Computed values

Within HSE06, the (11-20) surface plane of RbSrCO3F in P-6m2 (5.3 Å film) is found to have an ionization energy of 6.38 eV.